Relaxed structures from a DFT study of an O vacancy holding one H in amorphous SnO2

They can include metastable forms and reference structures, such as a clean host or a free molecule. Learned potentials proposed many of the starting structures, and made any amorphous part.

A periodic cell (1 H, 103 O and 52 Sn atoms, charge +1), relaxed in r2SCAN:
156
Lattice="12.6216 0 0 0 12.6216 0 0 0 12.6216" pbc="T T T"
O 3.521 1.831 0.106
O 11.249 3.752 0.114
Sn 11.748 5.761 0.502
O 8.581 11.636 0.542
O 12.393 7.72 0.558
O 9.451 8.445 0.694
O 1.069 5.091 0.905
O 7.203 7.23 0.958
Sn 12.092 2.218 1.082
Sn 5.271 6.498 1.135
O 5.394 2.657 1.342
O 11.107 10.606 1.273
O 3.066 11.574 1.257
O 7.716 1.247 1.411
O 10.807 0.887 1.545
Sn 0.122 9.488 1.635
Sn 4.835 10.441 1.56
O 1.323 2.3 1.712
O 6.786 10.138 1.727
O 9.067 3.879 1.806
O 4.545 8.335 1.805
Sn 7.199 3.186 1.942
Sn 3.993 1.364 2.009
O 5.476 12.398 1.982
O 6.203 5.083 2.244
Sn 8.03 8.579 2.232
Sn 7.533 11.99 2.343
O 2.005 9.323 2.382
O 0.474 11.433 2.429
O 11.25 5.908 2.463
O 3.86 6.052 2.624
Sn 11.113 12.067 2.82
Sn 1.496 3.868 2.883
O 3.461 3.256 3.035
O 11.893 3.349 3.024
O 9.14 10.031 2.962
O 11.86 8.428 3.083
Sn 3.139 7.867 3.214
Sn 2.285 11.341 3.27
Sn 10.103 4.576 3.414
O 2.978 0.573 3.5
O 1.428 5.686 3.539
O 4.174 10.341 3.541
O 9.149 12.519 3.529
Sn 4.889 4.545 3.704
O 9.149 7.459 3.678
O 6.625 8.149 3.66
O 6.482 3.108 3.93
Sn 12.508 6.765 4.077
Sn 10.329 9.076 4.268
O 11.919 0.637 4.397
O 11.394 10.777 4.421
O 6.899 11.209 4.387
O 8.423 4.995 4.488
O 9.812 2.901 4.586
O 1.555 7.941 4.574
Sn 5.647 9.57 4.833
Sn 7.664 6.838 4.947
Sn 11.771 2.522 4.972
O 1.073 3.239 4.981
O 4.119 8.07 4.953
O 11.32 5.336 5.102
O 6.018 5.69 5.126
O 1.609 11.536 5.201
O 3.718 4.775 5.375
Sn 8.498 12.072 5.413
Sn 7.919 3.165 5.49
O 11.543 7.909 5.547
O 7.656 1.26 5.728
O 9.15 9.934 5.701
O 4.581 12.617 5.825
Sn 12.161 11.834 5.95
O 6.834 8.287 6.177
Sn 2.687 0.276 6.315
Sn 2.521 7.624 6.316
Sn 2.154 4.091 6.514
O 8.973 7.057 6.53
O 10.203 12.434 6.522
O 1.4 5.996 6.625
O 0.666 0.766 6.726
Sn 10.879 6.508 6.821
O 5.229 10.064 6.774
O 3.109 2.196 6.92
O 11.301 2.654 6.939
Sn 5.046 5.415 6.854
O 6.087 3.606 7.188
O 8.638 4.238 7.199
O 2.55 9.264 7.265
O 7.641 11.755 7.287
Sn 5.625 11.996 7.344
O 4.179 7.14 7.436
Sn 8.917 9.007 7.403
O 12.536 10.538 7.46
Sn 5.723 8.351 7.901
O 3.634 4.509 7.987
O 1.064 3.563 8.118
O 6.485 6.207 8.125
O 2.841 11.959 8.068
O 10.574 8.112 8.157
Sn 0.011 1.853 8.269
O 11.279 5.253 8.282
Sn 4.496 2.759 8.407
O 8.814 1.892 8.503
Sn 10.057 3.44 8.461
Sn 9.262 12.587 8.467
O 5.462 1.032 8.558
Sn 1.75 10.381 8.608
O 9.77 10.561 8.576
O 7.439 9.16 8.656
Sn 7.25 4.456 8.773
O 11.207 0.514 8.969
Sn 11.487 9.689 9.113
O 5.399 11.247 9.215
O 0.529 8.513 9.316
Sn 0.303 4.758 9.616
O 11.631 3.127 9.695
O 1.028 1.045 9.761
O 5.383 8.705 9.832
O 5.729 3.816 9.883
O 1.996 5.753 9.924
O 8.877 4.353 9.963
O 0.315 11.012 9.999
O 8.042 12.176 10.095
O 3.827 2.168 10.255
O 2.726 9.709 10.305
Sn 6.914 10.4 10.273
Sn 4.988 0.228 10.445
H 7.805 6.712 10.527
Sn 12.066 0.031 10.719
O 11.08 9.03 11.03
O 3.062 12.445 11.033
O 12.311 6.078 11.145
Sn 3.955 8.246 11.1
O 1.337 3.567 11.198
O 10.424 11.795 11.246
Sn 2.105 1.732 11.33
Sn 0.381 8.092 11.276
O 8.234 9.378 11.326
O 6.239 1.526 11.372
O 9.331 1.943 11.654
O 6.111 11.631 11.711
O 5.2 6.945 11.85
Sn 5.263 3.198 11.915
Sn 2.251 5.277 11.877
O 2.304 7.405 11.939
Sn 7.962 0.544 11.994
Sn 8.419 7.352 11.962
Sn 2.543 10.847 12.036
Sn 9.194 3.851 12.11
O 0.37 0.949 12.255
O 4.251 9.832 12.325
Sn 9.883 10.231 12.342
O 9.74 5.807 12.377
O 0.871 9.895 12.392
O 7.18 3.92 12.527
O 4.06 4.706 12.516

A periodic cell (1 H, 103 O and 52 Sn atoms, charge +1), relaxed in HSE06:
156
Lattice="12.6216 0 0 0 12.6216 0 0 0 12.6216" pbc="T T T"
O 3.5 1.81 0.107
O 11.226 3.755 0.128
Sn 11.756 5.766 0.479
O 12.388 7.732 0.549
O 8.575 11.651 0.533
O 9.44 8.476 0.698
O 1.05 5.125 0.827
O 7.215 7.263 0.99
Sn 12.09 2.231 1.07
Sn 5.292 6.555 1.184
O 5.388 2.662 1.318
O 11.122 10.61 1.277
O 3.075 11.537 1.259
O 7.702 1.255 1.409
O 10.846 0.893 1.586
Sn 0.132 9.49 1.638
Sn 4.846 10.454 1.576
O 1.304 2.336 1.703
O 9.045 3.887 1.813
O 4.55 8.368 1.833
O 6.797 10.158 1.753
Sn 7.186 3.193 1.923
Sn 4.009 1.369 1.983
O 5.485 12.405 1.972
O 6.176 5.082 2.227
Sn 8.045 8.605 2.258
Sn 7.536 12.011 2.333
O 11.239 5.899 2.441
O 1.998 9.331 2.423
O 0.48 11.421 2.452
O 3.879 6.091 2.651
Sn 11.126 12.058 2.832
O 3.47 3.263 3.033
Sn 1.494 3.807 2.962
O 9.177 10.027 2.973
O 11.89 3.343 3.052
O 11.872 8.426 3.084
Sn 3.145 7.894 3.226
Sn 2.296 11.358 3.272
O 2.985 0.584 3.442
Sn 10.104 4.578 3.402
O 1.387 5.646 3.485
O 4.188 10.369 3.549
O 9.148 12.497 3.521
Sn 4.887 4.552 3.702
O 9.142 7.48 3.697
O 6.636 8.167 3.674
O 6.495 3.136 3.909
Sn 12.503 6.748 4.048
Sn 10.347 9.075 4.279
O 11.904 0.631 4.425
O 11.402 10.779 4.434
O 6.907 11.207 4.396
O 8.434 5.008 4.486
O 9.817 2.923 4.583
O 1.571 7.869 4.566
Sn 5.653 9.579 4.838
Sn 11.757 2.513 4.974
O 1.069 3.221 5.008
Sn 7.663 6.843 4.953
O 4.111 8.11 4.952
O 11.313 5.356 5.084
O 6.018 5.691 5.124
O 1.621 11.574 5.198
O 3.738 4.726 5.385
Sn 8.499 12.077 5.406
Sn 7.933 3.169 5.456
O 11.553 7.898 5.532
O 7.679 1.273 5.681
O 9.159 9.927 5.708
O 4.553 12.608 5.878
Sn 12.161 11.83 5.963
O 6.83 8.277 6.18
Sn 2.534 7.603 6.31
Sn 2.672 0.249 6.39
Sn 2.168 4.073 6.54
O 8.973 7.064 6.531
O 10.196 12.416 6.523
O 1.448 5.971 6.616
O 0.657 0.744 6.762
Sn 10.87 6.517 6.8
O 5.247 10.057 6.779
O 11.299 2.644 6.932
Sn 5.052 5.394 6.851
O 3.091 2.174 6.966
O 6.069 3.593 7.2
O 8.614 4.207 7.18
O 2.506 9.224 7.269
O 7.643 11.786 7.278
O 4.204 7.13 7.398
Sn 8.925 9.011 7.405
Sn 5.636 11.983 7.354
O 12.527 10.539 7.469
Sn 5.731 8.339 7.898
O 3.645 4.493 7.989
O 1.032 3.567 8.107
O 6.48 6.18 8.124
O 10.583 8.127 8.137
O 2.812 11.908 8.105
O 11.261 5.255 8.244
Sn 0 1.856 8.277
Sn 4.499 2.749 8.42
Sn 10.046 3.443 8.435
O 8.835 1.885 8.491
Sn 9.276 12.59 8.459
O 5.432 1.008 8.566
O 7.441 9.165 8.645
Sn 1.733 10.333 8.627
O 9.771 10.565 8.578
Sn 7.243 4.438 8.757
O 11.208 0.519 8.982
Sn 11.48 9.693 9.12
O 5.429 11.237 9.217
O 0.525 8.535 9.332
Sn 0.267 4.761 9.606
O 11.61 3.143 9.67
O 1.022 1.051 9.763
O 5.382 8.669 9.821
O 5.744 3.785 9.875
O 8.862 4.343 9.936
O 1.945 5.744 9.902
O 0.306 11.008 9.997
O 8.071 12.184 10.094
O 3.828 2.158 10.259
O 2.744 9.709 10.314
Sn 6.955 10.418 10.259
Sn 4.984 0.213 10.447
H 7.789 6.746 10.565
Sn 12.079 0.025 10.715
O 11.089 9.052 11.033
O 3.072 12.439 11.048
O 12.261 6.104 11.112
Sn 3.972 8.252 11.111
O 1.328 3.558 11.166
Sn 2.104 1.738 11.323
Sn 0.38 8.093 11.279
O 8.253 9.392 11.319
O 10.449 11.81 11.277
O 6.219 1.512 11.381
O 9.297 1.962 11.667
O 6.131 11.631 11.684
Sn 2.24 5.266 11.837
Sn 5.259 3.197 11.893
O 5.178 6.949 11.909
O 2.307 7.399 11.877
Sn 7.951 0.554 11.989
Sn 8.422 7.37 11.99
Sn 2.569 10.834 12.038
Sn 9.182 3.862 12.112
O 0.356 0.977 12.238
O 4.273 9.828 12.337
Sn 9.893 10.248 12.348
O 4.035 4.672 12.426
O 9.728 5.808 12.377
O 0.904 9.885 12.405
O 7.177 3.911 12.52

A periodic cell (104 O and 52 Sn atoms), relaxed in r2SCAN:
156
Lattice="12.6216 0 0 0 12.6216 0 0 0 12.6216" pbc="T T T"
O 3.509 1.817 0.095
O 11.268 3.74 0.164
Sn 11.759 5.758 0.546
O 12.408 7.719 0.586
O 8.602 11.622 0.561
O 9.48 8.446 0.711
O 1.068 5.093 0.892
O 7.21 7.248 0.917
Sn 12.118 2.196 1.098
Sn 5.278 6.522 1.126
O 3.065 11.582 1.241
O 5.393 2.66 1.3
O 11.123 10.601 1.289
O 7.715 1.236 1.435
Sn 4.841 10.459 1.541
O 10.833 0.865 1.551
Sn 0.137 9.488 1.653
O 6.792 10.148 1.724
O 1.327 2.28 1.766
O 4.544 8.355 1.794
O 9.051 3.864 1.873
Sn 3.995 1.376 1.985
Sn 7.178 3.175 1.968
O 5.48 12.409 1.965
O 6.189 5.094 2.222
Sn 8.036 8.58 2.218
O 2.013 9.341 2.409
O 0.49 11.443 2.44
Sn 7.537 11.99 2.362
O 11.227 5.871 2.511
O 3.841 6.064 2.594
Sn 11.128 12.059 2.84
O 3.464 3.253 3.039
Sn 1.479 3.797 2.995
O 9.147 10.022 2.972
O 11.867 3.316 3.082
O 11.862 8.414 3.091
Sn 3.142 7.871 3.206
Sn 2.303 11.361 3.277
O 2.995 0.59 3.487
Sn 10.057 4.554 3.499
O 1.396 5.644 3.537
O 4.192 10.382 3.524
O 9.172 12.512 3.536
O 6.623 8.173 3.631
Sn 4.873 4.563 3.692
O 9.141 7.447 3.677
O 6.452 3.14 3.928
Sn 12.489 6.733 4.084
Sn 10.334 9.067 4.28
O 11.917 0.635 4.421
O 11.425 10.759 4.429
O 6.917 11.231 4.383
O 8.389 5 4.616
O 1.552 7.893 4.562
O 9.758 2.916 4.702
Sn 5.647 9.594 4.815
O 4.104 8.121 4.936
Sn 11.724 2.514 5.023
O 1.064 3.206 5.043
O 5.947 5.798 5.04
Sn 7.645 6.87 4.95
O 11.305 5.315 5.141
O 1.63 11.566 5.211
O 3.674 4.817 5.355
Sn 8.516 12.105 5.422
O 11.536 7.881 5.554
O 7.622 1.264 5.699
Sn 7.764 3.208 5.657
O 9.181 9.943 5.715
O 4.59 0.01 5.836
Sn 12.182 11.832 5.959
O 6.841 8.35 6.139
Sn 2.702 0.306 6.35
Sn 2.514 7.596 6.309
O 8.966 7.085 6.536
O 10.228 12.421 6.532
Sn 2.193 4.075 6.566
O 1.401 5.971 6.655
O 0.671 0.769 6.753
Sn 5.078 5.409 6.799
Sn 10.86 6.492 6.85
O 5.199 10.08 6.758
O 6.026 3.572 6.869
O 3.157 2.207 6.963
O 11.286 2.664 6.985
O 2.505 9.248 7.241
O 7.666 11.746 7.278
Sn 5.654 11.993 7.334
O 4.166 7.135 7.397
Sn 8.921 9.011 7.413
O 8.541 4.355 7.47
O 12.539 10.54 7.478
Sn 5.71 8.356 7.871
O 3.722 4.51 8.004
O 6.471 6.315 7.969
O 1.076 3.567 8.147
O 2.855 11.948 8.074
O 10.584 8.114 8.163
Sn 0.007 1.866 8.289
O 11.263 5.254 8.318
O 8.815 1.811 8.438
Sn 4.711 2.814 8.361
O 5.536 1.033 8.549
Sn 9.986 3.39 8.522
Sn 9.29 12.541 8.486
O 7.404 9.239 8.602
Sn 1.757 10.377 8.6
O 9.787 10.54 8.599
O 11.229 0.496 8.992
Sn 11.503 9.674 9.135
Sn 7.444 5.076 9.221
O 5.42 11.263 9.215
O 0.537 8.502 9.336
Sn 0.268 4.768 9.62
O 11.633 3.107 9.702
O 1.059 1.036 9.75
O 5.899 3.923 9.82
O 5.361 8.721 9.807
O 1.961 5.767 9.929
O 0.339 11.007 10.016
O 9.024 4.204 10.149
O 8.068 12.135 10.118
O 3.947 2.24 10.248
O 7.804 6.711 10.266
O 2.731 9.72 10.296
Sn 6.913 10.368 10.279
Sn 5.037 0.245 10.435
Sn 12.092 0.031 10.737
O 11.088 9.011 11.049
O 3.106 12.463 10.998
Sn 3.951 8.256 11.091
O 1.345 3.562 11.188
O 12.282 6.078 11.169
O 10.459 11.764 11.249
Sn 2.157 1.752 11.277
Sn 0.387 8.072 11.295
O 8.244 9.341 11.332
O 6.294 1.539 11.355
O 9.39 1.881 11.745
O 6.131 11.631 11.717
O 5.171 6.943 11.843
Sn 5.313 3.225 11.86
Sn 2.25 5.269 11.875
O 2.308 7.407 11.939
Sn 7.982 0.521 12.008
Sn 8.483 7.329 11.951
Sn 2.547 10.872 12.012
Sn 9.24 3.803 12.184
O 0.409 0.962 12.251
O 4.254 9.848 12.308
O 0.895 9.887 12.406
Sn 9.897 10.222 12.356
O 7.212 3.908 12.543
O 4.07 4.689 12.469
O 9.743 5.795 12.461

A periodic cell (1 H, 103 O and 52 Sn atoms, net moment 1 μB), relaxed in r2SCAN:
156
Lattice="12.6216 0 0 0 12.6216 0 0 0 12.6216" pbc="T T T"
O 3.533 1.938 0.05
O 11.296 3.701 0.134
Sn 11.808 5.703 0.545
O 8.642 11.658 0.546
O 12.399 7.66 0.612
O 9.531 8.534 0.774
O 1.106 5.009 0.887
O 7.255 7.293 0.994
Sn 12.188 2.163 1.075
Sn 5.316 6.537 1.148
O 2.995 11.585 1.2
O 11.175 10.61 1.271
O 7.719 1.257 1.4
O 5.395 2.659 1.356
O 10.89 0.841 1.53
Sn 4.793 10.494 1.501
Sn 0.14 9.445 1.694
O 6.773 10.209 1.7
O 1.402 2.231 1.765
O 9.079 3.827 1.766
O 4.502 8.354 1.751
O 5.443 12.444 1.913
Sn 3.931 1.383 1.968
Sn 7.197 3.187 1.957
O 6.231 5.094 2.225
Sn 8.041 8.695 2.241
Sn 7.515 12.043 2.343
O 11.248 5.873 2.495
O 2.009 9.328 2.469
O 0.475 11.414 2.477
O 3.902 6.057 2.627
Sn 1.51 3.819 2.931
Sn 11.126 12.05 2.858
O 3.482 3.254 3.027
O 11.937 3.304 2.996
O 9.213 10.088 2.989
O 11.892 8.387 3.147
Sn 3.122 7.837 3.209
Sn 2.296 11.354 3.269
Sn 10.092 4.515 3.387
O 2.995 0.577 3.502
O 1.427 5.676 3.483
O 4.202 10.41 3.499
O 9.168 12.558 3.515
O 9.119 7.511 3.621
O 6.587 8.226 3.597
Sn 4.916 4.529 3.695
O 6.513 3.133 3.928
Sn 12.509 6.689 4.152
Sn 10.356 9.043 4.295
O 11.924 0.635 4.431
O 8.426 5.032 4.433
O 6.916 11.255 4.363
O 9.789 2.861 4.535
O 11.445 10.742 4.482
O 1.538 7.883 4.608
Sn 7.615 6.886 4.836
Sn 5.62 9.627 4.804
O 4.095 8.138 4.925
Sn 11.762 2.549 4.976
O 1.11 3.213 4.991
O 5.99 5.777 5.049
O 11.353 5.139 5.084
O 1.639 11.525 5.229
O 3.781 4.744 5.375
Sn 8.532 12.116 5.399
Sn 7.92 3.227 5.597
O 11.386 7.689 5.569
O 7.687 1.286 5.718
O 9.164 9.945 5.674
O 4.618 0.009 5.822
Sn 12.205 11.84 5.988
O 6.792 8.362 6.115
Sn 2.726 0.265 6.349
Sn 2.548 7.572 6.319
O 8.836 7.088 6.441
Sn 2.249 4.044 6.532
O 10.244 12.404 6.529
O 1.48 5.923 6.605
Sn 10.564 6.165 6.739
O 0.716 0.75 6.757
Sn 5.183 5.38 6.833
O 5.171 10.103 6.757
O 3.203 2.178 6.933
O 11.299 2.634 6.929
O 6.214 3.606 6.984
O 9.035 4.414 7.009
Sn 8.871 8.984 7.336
O 2.467 9.211 7.269
O 7.694 11.724 7.258
Sn 5.692 12.003 7.318
O 4.224 7.106 7.38
O 12.531 10.618 7.669
Sn 5.686 8.4 7.863
O 3.782 4.482 7.987
O 1.096 3.564 8.103
O 6.528 6.317 8.093
O 10.435 7.97 8.138
O 2.904 11.913 8.075
Sn 12.614 1.886 8.247
Sn 4.728 2.763 8.321
O 11.287 5.259 8.329
O 8.85 1.837 8.433
O 5.639 1.028 8.532
Sn 9.964 3.449 8.503
Sn 9.338 12.548 8.463
O 7.428 9.17 8.618
O 9.779 10.495 8.551
Sn 1.783 10.364 8.653
O 11.287 0.442 8.956
Sn 11.398 9.463 9.062
O 5.459 11.243 9.196
O 0.536 8.562 9.378
Sn 0.298 4.769 9.572
O 1.078 1.08 9.684
O 11.617 3.116 9.672
Sn 7.114 5.22 9.681
O 5.434 8.676 9.836
O 1.981 5.783 9.894
O 5.711 3.878 9.957
O 3.922 2.14 10.14
O 8.914 4.326 10.074
O 8.122 12.144 10.082
O 2.805 9.604 10.262
Sn 6.97 10.38 10.252
Sn 5.065 0.236 10.404
O 0.823 11.139 10.363
Sn 12.186 0.013 10.693
H 7.688 6.673 10.679
O 11.121 9.002 11.045
O 1.38 3.564 11.131
Sn 4.016 8.252 11.146
O 3.194 12.486 11.051
Sn 2.191 1.746 11.202
O 12.342 6.056 11.174
O 10.549 11.74 11.175
Sn 0.426 8.05 11.338
O 8.314 9.378 11.317
O 6.269 1.543 11.369
O 9.355 1.897 11.655
O 6.207 11.644 11.685
Sn 2.269 5.256 11.844
O 5.299 6.946 11.843
Sn 2.444 10.877 11.89
Sn 7.964 0.525 11.976
Sn 5.242 3.179 11.953
O 2.366 7.355 11.96
Sn 8.579 7.393 12.074
O 0.467 0.979 12.21
Sn 9.249 3.792 12.171
O 4.234 9.909 12.272
Sn 9.947 10.278 12.348
O 9.791 5.776 12.448
O 7.197 3.933 12.504
O 4.087 4.746 12.497
O 0.971 9.724 12.492

A periodic cell (1 H, 103 O and 52 Sn atoms, net moment 1 μB), relaxed in HSE06:
156
Lattice="12.6216 0 0 0 12.6216 0 0 0 12.6216" pbc="T T T"
O 3.518 1.901 0.05
O 11.271 3.707 0.149
Sn 11.81 5.718 0.506
O 8.639 11.677 0.545
O 12.374 7.684 0.594
O 1.084 5.085 0.776
O 9.517 8.573 0.775
O 7.274 7.338 1.048
Sn 12.175 2.177 1.064
Sn 5.353 6.626 1.225
O 3.003 11.551 1.198
O 5.383 2.676 1.319
O 11.196 10.616 1.266
O 7.701 1.271 1.398
Sn 4.803 10.516 1.515
O 10.925 0.84 1.573
O 1.378 2.282 1.74
Sn 0.152 9.45 1.691
O 6.788 10.238 1.738
O 9.052 3.839 1.762
O 4.512 8.41 1.794
Sn 3.957 1.393 1.943
Sn 7.176 3.207 1.923
O 5.451 12.457 1.91
O 6.198 5.101 2.207
Sn 8.07 8.739 2.277
Sn 7.515 12.075 2.337
O 11.237 5.854 2.469
O 1.998 9.344 2.518
O 0.477 11.405 2.499
O 3.922 6.112 2.659
Sn 11.132 12.031 2.872
O 3.494 3.253 3.032
O 11.925 3.279 3.033
O 9.281 10.089 3.009
Sn 1.505 3.716 3.052
O 11.916 8.382 3.146
Sn 3.14 7.883 3.231
Sn 2.303 11.375 3.268
O 2.991 0.596 3.436
Sn 10.085 4.504 3.368
O 1.375 5.589 3.432
O 4.215 10.445 3.511
O 9.162 12.538 3.514
O 9.118 7.539 3.645
O 6.605 8.25 3.617
Sn 4.91 4.54 3.692
O 6.515 3.162 3.895
Sn 12.503 6.651 4.095
Sn 10.392 9.034 4.315
O 8.431 5.048 4.419
O 6.926 11.252 4.376
O 11.899 0.626 4.461
O 9.77 2.871 4.523
O 11.467 10.737 4.506
O 1.568 7.774 4.586
Sn 7.62 6.892 4.843
Sn 5.627 9.639 4.816
O 4.09 8.187 4.939
Sn 11.721 2.533 4.986
O 1.1 3.166 5.044
O 5.99 5.785 5.044
O 11.345 5.126 5.058
O 1.65 11.573 5.223
O 3.797 4.701 5.384
Sn 8.527 12.123 5.4
O 11.404 7.647 5.539
Sn 7.911 3.23 5.565
O 7.702 1.296 5.682
O 9.185 9.93 5.684
O 4.592 12.611 5.875
Sn 12.205 11.841 6.005
O 6.804 8.354 6.124
Sn 2.556 7.548 6.319
Sn 2.713 0.244 6.419
O 8.845 7.078 6.445
O 10.235 12.386 6.533
Sn 2.269 4.022 6.57
O 1.53 5.893 6.614
Sn 10.56 6.141 6.693
O 0.708 0.725 6.8
Sn 5.196 5.357 6.826
O 5.193 10.081 6.772
O 11.287 2.614 6.928
O 6.205 3.583 6.946
O 3.197 2.158 6.978
O 9.032 4.385 6.968
O 2.38 9.177 7.25
O 4.249 7.095 7.345
Sn 8.878 8.977 7.337
O 7.689 11.746 7.253
Sn 5.694 11.977 7.334
O 12.522 10.629 7.691
Sn 5.707 8.37 7.866
O 3.809 4.463 7.99
O 1.059 3.564 8.091
O 6.528 6.283 8.094
O 10.452 7.991 8.11
O 2.887 11.859 8.102
Sn 12.596 1.887 8.259
Sn 4.753 2.752 8.331
O 11.259 5.259 8.288
O 8.862 1.825 8.433
O 5.604 0.996 8.544
Sn 9.936 3.451 8.484
Sn 9.352 12.548 8.46
O 7.435 9.166 8.615
O 9.774 10.498 8.557
Sn 1.769 10.322 8.672
O 11.288 0.442 8.976
Sn 11.39 9.464 9.056
O 5.488 11.225 9.208
O 0.535 8.601 9.396
O 11.585 3.134 9.644
Sn 0.249 4.776 9.553
O 1.073 1.087 9.686
Sn 7.102 5.235 9.713
O 5.438 8.617 9.826
O 5.763 3.832 9.916
O 1.916 5.777 9.851
O 8.901 4.337 10.054
O 8.149 12.155 10.082
O 3.937 2.149 10.16
Sn 7.021 10.4 10.24
O 2.84 9.619 10.26
Sn 5.068 0.214 10.415
O 0.854 11.15 10.393
Sn 12.207 0.005 10.696
H 7.63 6.67 10.747
O 11.139 9.051 11.037
O 1.364 3.555 11.085
O 12.273 6.1 11.119
O 3.207 12.485 11.054
Sn 2.189 1.758 11.195
Sn 4.032 8.263 11.155
O 10.569 11.777 11.218
Sn 0.423 8.057 11.338
O 8.337 9.397 11.31
O 6.258 1.522 11.378
O 9.328 1.922 11.671
O 6.234 11.64 11.666
Sn 2.252 5.251 11.777
Sn 5.221 3.162 11.907
O 5.266 6.96 11.932
O 2.366 7.354 11.875
Sn 2.469 10.87 11.886
Sn 7.966 0.536 11.974
Sn 8.57 7.413 12.106
O 0.451 1.013 12.196
Sn 9.234 3.812 12.166
O 4.054 4.697 12.348
O 4.256 9.909 12.286
O 9.78 5.784 12.449
Sn 9.959 10.3 12.35
O 7.19 3.927 12.485
O 1.018 9.704 12.507

A periodic cell (1 H, 103 O and 52 Sn atoms, charge -1), relaxed in r2SCAN:
156
Lattice="12.6216 0 0 0 12.6216 0 0 0 12.6216" pbc="T T T"
O 3.541 1.897 0.053
O 11.303 3.686 0.137
Sn 11.769 5.711 0.529
O 12.36 7.68 0.588
O 8.619 11.633 0.551
O 9.51 8.461 0.656
O 7.22 7.26 0.779
O 1.072 5.075 0.855
Sn 12.209 2.179 1.079
Sn 5.304 6.479 1.105
O 2.983 11.573 1.19
O 11.133 10.588 1.298
O 7.694 1.205 1.429
O 5.381 2.641 1.386
O 10.91 0.854 1.533
Sn 4.775 10.472 1.48
O 4.474 8.31 1.692
Sn 0.127 9.448 1.675
O 6.738 10.15 1.667
O 1.429 2.261 1.757
O 9.089 3.735 1.798
O 5.433 12.404 1.92
Sn 3.942 1.354 1.973
Sn 7.193 3.146 1.984
Sn 8.016 8.586 2.096
O 6.242 5.098 2.254
Sn 7.524 11.955 2.342
O 11.261 5.849 2.508
O 1.995 9.317 2.466
O 0.475 11.411 2.468
O 3.905 6.033 2.64
O 9.103 10.022 2.92
Sn 11.142 12.065 2.854
O 11.96 3.277 3.029
Sn 1.529 3.761 3.03
O 3.503 3.225 3.099
O 11.886 8.387 3.127
Sn 3.12 7.817 3.182
Sn 2.293 11.334 3.274
Sn 10.097 4.479 3.377
O 2.978 0.562 3.493
O 1.421 5.636 3.489
O 9.11 7.468 3.547
O 6.583 8.174 3.537
O 4.193 10.369 3.483
O 9.178 12.499 3.511
Sn 4.926 4.535 3.74
O 6.519 3.133 3.954
Sn 12.493 6.668 4.119
Sn 10.306 9.034 4.221
O 11.924 0.643 4.439
O 8.449 5.022 4.434
O 6.9 11.239 4.356
O 9.785 2.833 4.538
O 11.41 10.736 4.463
O 1.535 7.846 4.587
Sn 7.623 6.876 4.797
Sn 5.631 9.587 4.782
O 4.094 8.113 4.899
Sn 11.753 2.56 5.021
O 1.131 3.18 5.05
O 11.374 5.082 5.085
O 6.023 5.756 5.103
O 1.623 11.55 5.229
O 3.805 4.763 5.432
Sn 8.521 12.106 5.395
O 11.323 7.64 5.498
Sn 7.934 3.218 5.611
O 9.143 9.933 5.638
O 7.682 1.276 5.702
O 4.584 0.014 5.821
Sn 12.192 11.845 5.974
O 6.779 8.338 6.08
Sn 2.56 7.55 6.297
Sn 2.701 0.304 6.374
O 8.816 7.081 6.433
O 10.23 12.399 6.529
Sn 2.284 4.042 6.595
O 1.497 5.912 6.638
Sn 10.531 6.113 6.704
O 5.18 10.087 6.743
O 0.689 0.757 6.785
O 11.259 2.642 6.948
Sn 5.244 5.394 6.915
O 3.22 2.193 6.996
O 6.222 3.594 6.987
O 9.059 4.409 6.984
O 2.414 9.21 7.209
Sn 8.888 8.982 7.317
O 7.672 11.733 7.252
Sn 5.662 11.998 7.309
O 4.23 7.121 7.374
O 12.525 10.633 7.649
Sn 5.715 8.382 7.87
O 3.812 4.5 8.043
O 1.064 3.578 8.126
O 10.483 8.005 8.06
O 2.899 11.905 8.067
Sn 12.553 1.909 8.267
O 11.242 5.285 8.343
O 6.485 6.35 8.264
O 8.826 1.856 8.424
Sn 4.806 2.814 8.396
O 5.632 1.029 8.538
O 9.772 10.509 8.541
Sn 9.312 12.566 8.463
Sn 9.852 3.522 8.609
O 7.438 9.188 8.591
Sn 1.775 10.355 8.623
O 11.256 0.439 8.98
Sn 11.406 9.484 9.03
O 5.44 11.248 9.188
O 0.539 8.569 9.355
Sn 0.252 4.789 9.585
O 1.038 1.106 9.697
O 11.567 3.142 9.693
O 5.446 8.695 9.849
O 1.942 5.793 9.915
O 5.721 3.979 10.051
Sn 6.957 5.569 10.146
O 8.103 12.155 10.079
O 3.939 2.161 10.168
O 8.834 4.376 10.161
O 2.805 9.627 10.227
Sn 6.949 10.389 10.245
O 0.815 11.152 10.342
Sn 5.064 0.242 10.407
H 9.574 7.279 10.374
Sn 12.166 0.009 10.714
O 11.183 9.128 11.023
O 3.18 12.492 11.018
O 1.381 3.568 11.145
O 12.25 6.091 11.138
Sn 3.984 8.265 11.119
Sn 2.186 1.752 11.201
Sn 0.4 8.06 11.319
O 8.243 9.409 11.335
O 10.516 11.798 11.257
O 6.274 1.545 11.366
O 9.343 1.884 11.673
O 6.181 11.651 11.683
O 5.16 6.844 11.769
Sn 8.644 7.316 11.814
Sn 2.265 5.269 11.858
O 2.329 7.383 11.94
Sn 2.428 10.892 11.868
Sn 7.956 0.516 11.995
Sn 5.235 3.166 11.97
O 0.482 0.964 12.227
Sn 9.228 3.783 12.175
O 4.21 9.91 12.249
Sn 9.916 10.255 12.343
O 0.967 9.738 12.482
O 7.177 3.88 12.576
O 4.051 4.706 12.586
O 9.741 5.717 12.598
